Simulation summary

Compound & Symmetry & Functional & Electron band mass [m0] \\
\hline
trigonal AgPtIO$_6$ & P$\bar{3}$1c, No. 163 & DFT (r2SCAN) & 0.65 \\